Crystal  Symmetry  Case  Theory  Remark  Result
MgHf3N4  Pm-3m, No. 221  -  DFT (r2SCAN)  without LO-TO splitting  top optical phonon 546 cm-1
Ba2Zn2BiSbF2  P4mm, No. 99  -  PET-MAD-S 1.6 (machine-learned potential)  -  volume 25 Å³/atom
Mn2Fe2PdCo  P2/m, No. 10  -  DFT (r2SCAN)  -  density of states within about 0.2 eV of the Fermi level 0.540 states/eV per atom; spin polarisation near the Fermi level -46.72 %; largest spin moment on one atom 3.675 μB
Ga2B2As3Sb  R3m  -  DFT (r2SCAN)  -  elastic Debye temperature 420.7 K
ordered Si0.5Sn0.5  P63mc, No. 186  at 1 GPa  DFT (PBEsol)  -  lattice constant a 4.203 Å; lattice constant c 6.927 Å; density 4.601 g/cm³; mean distance to the nearest neighbour 2.578 Å; shortest distance from Si to its first shell of neighbours 2.578 Å; longest distance from Si to its first shell of neighbours 2.591 Å
MoV2N  P4/nmm, No. 129  -  DFT (r2SCAN)  -  density of states within about 0.2 eV of the Fermi level 0.611 states/eV per atom
AgCuCdSiSe4  I-4, No. 82  +3.6% uniaxial strain along [110]  WC  -  calculated band gap 0.2 eV
LiTiRhSn  F-43m, No. 216  -  DFT (PBEsol)  -  mean electron mass 0.90 m_e
In4PSb3  P3m1  -  DFT (PBEsol)  -  density of states within about 0.2 eV of the Fermi level 0.056 states/eV per atom
Eu4SeTe3  R-3m  -  DFT (PBEsol)  -  density 7.159 g/cm³; mean distance to the nearest neighbour 3.123 Å; lattice constant a 4.437 Å; lattice constant c 43.66 Å; mean distance from the Eu site to its 6 nearest neighbours 3.143 Å
BaIrSnO6  P312, No. 149  -  DFT (LDA)  not the ground state  net moment 0.2 μB/atom
Cd3InAlS6  R3m, No. 160  on the lattice of Zn3InAlS6  GW (G₀W₀@HSE06)  -  calculated smallest direct gap 1.049 eV